Computed values

Hf5AlPb2, (101) film, about 7 Å thick, with Sn for the outermost Pb | DFT (PBEsol) | density of electronic states g(E) within roughly 0.2 eV on either side of the Fermi level 0.938 states/eV per atom
tetragonal Y4AgAl3(110) (#123), t_film = 7.5 Å | DFT (PBEsol) | density of electronic states g(E) within roughly 0.2 eV on either side of the Fermi level 1.087 states/eV per atom
orthorhombic Ti2ZnGe3(110) (#38), t_film = 7.7 Å | DFT-LDA | density of electronic states g(E) within roughly 0.2 eV on either side of the Fermi level 0.590 states/eV per atom
trigonal Sr2PtIn6(10-10) (#164), t_film = 11.2 Å | HISS+SOC (remark: doubtful) | density of electronic states g(E) within roughly 0.2 eV on either side of the Fermi level 0.336 states/eV per atom
rhombohedral Hf2GaC(11-20) (#166), t_film = 6.5 Å | DFT (r2SCAN) (remark: doubtful) | density of electronic states g(E) within roughly 0.2 eV on either side of the Fermi level 0.627 states/eV per atom
hexagonal AuZn5(10-10) (#189), t_film = 8.2 Å | vdW-DF2 (remark: doubtful) | density of electronic states g(E) within roughly 0.2 eV on either side of the Fermi level 0.385 states/eV per atom
orthorhombic V2Ni3 (#63) | r2SCAN+rVV10 | density of electronic states g(E) within roughly 0.2 eV on either side of the Fermi level 0.826 states/eV per atom | spin polarization near the Fermi level 6.09 % | maximum atom-resolved spin moment 0.734 Bohr magnetons
hexagonal TiZnGa (#194) | DFT (PBEsol) | density of electronic states g(E) within roughly 0.2 eV on either side of the Fermi level 0.406 states/eV per atom | Hill-averaged shear modulus G_H 86.64 GPa | isotropic Young's modulus in the Voigt–Reuss–Hill (VRH) scheme 211.2 GPa | C11 246.5 GPa | C12 83.23 GPa | C13 66.30 GPa
Ti4CO (I41md), (110) surface, 9.9 Å film | hybrid DFT (HSE06) | density of electronic states g(E) within roughly 0.2 eV on either side of the Fermi level 0.517 states/eV per atom
trigonal Ti2Co3Ga(10-10) (#164), t_film = 10.6 Å | DFT (PBEsol) | density of electronic states g(E) within roughly 0.2 eV on either side of the Fermi level 0.781 states/eV per atom | spin polarization near the Fermi level 11.76 % | maximum atom-resolved spin moment 0.539 Bohr magnetons
MoCr, (110)-oriented film, ~10 Å thick, outermost Cr replaced by Fe | DFT (r2SCAN) | density of electronic states g(E) within roughly 0.2 eV on either side of the Fermi level 0.855 states/eV per atom | spin polarization near the Fermi level 13.91 %
rhombohedral PtAg(10-11) (#166), t_film = 9.6 Å | DFT (PBEsol) | density of electronic states g(E) within roughly 0.2 eV on either side of the Fermi level 0.760 states/eV per atom
Zr2Al3, (110)-oriented film, approx. thickness: 9 Å, orientation: {210} (parent cubic basis), substitution: Sn for outermost Al | hybrid DFT (HSE06) | density of electronic states g(E) within roughly 0.2 eV on either side of the Fermi level 0.549 states/eV per atom
LaIrAl3, (100) film, about 9 Å thick, with Ge for the outermost Al | DFT (r2SCAN) (remark: doubtful) | density of electronic states g(E) within roughly 0.2 eV on either side of the Fermi level 0.635 states/eV per atom
ScAuAg, (100)-oriented film, ~9 Å thick, outermost Ag replaced by Cu | DFT (r2SCAN) | density of electronic states g(E) within roughly 0.2 eV on either side of the Fermi level 0.508 states/eV per atom
CaPt2AlGe (P4/nmm), (100) surface, 6.1 Å film | rMS-RPBEl (remark: doubtful) | density of electronic states g(E) within roughly 0.2 eV on either side of the Fermi level 0.430 states/eV per atom
HfRuSb (F-43m), (110) surface, 4.4 Å film | HISS | density of electronic states g(E) within roughly 0.2 eV on either side of the Fermi level 0.616 states/eV per atom
MgY2Se3, (001)-oriented film, thickness t ≈ 9 Å (ordered-cell indices), Lu substitution at the outermost Y sites | PBEsol+SOC | density of electronic states g(E) within roughly 0.2 eV on either side of the Fermi level 0.587 states/eV per atom
orthorhombic TiCo5(100) (#65), t_film = 3.5 Å | DFT (r2SCAN) (remark: doubtful) | density of electronic states g(E) within roughly 0.2 eV on either side of the Fermi level 0.837 states/eV per atom | spin polarization near the Fermi level -48.91 % | maximum atom-resolved spin moment 1.888 Bohr magnetons
tetragonal BaIrPtGa2(100) (#129), t_film = 4.4 Å | r2SCAN+SOC | density of electronic states g(E) within roughly 0.2 eV on either side of the Fermi level 0.622 states/eV per atom
monoclinic CrIrNi(010) (#11), t_film = 6.2 Å | hybrid DFT (HSE06) | density of electronic states g(E) within roughly 0.2 eV on either side of the Fermi level 0.591 states/eV per atom
Pt5In, (010)-oriented film, approx. thickness: 8 Å, orientation: {110} (parent cubic basis), substitution: Rh for outermost Pt | DFT (PBEsol) | density of electronic states g(E) within roughly 0.2 eV on either side of the Fermi level 1.539 states/eV per atom | spin polarization near the Fermi level -1.03 % | maximum atom-resolved spin moment 0.081 Bohr magnetons
trigonal CoSe2 (#164), isolated sheet, 2L | hybrid DFT (HSE06) | density of electronic states g(E) within roughly 0.2 eV on either side of the Fermi level 0.340 states/eV per atom
hexagonal Mg3Y3PtSi2(10-10) (#189), t_film = 12.4 Å | DFT (r2SCAN) | density of electronic states g(E) within roughly 0.2 eV on either side of the Fermi level 0.373 states/eV per atom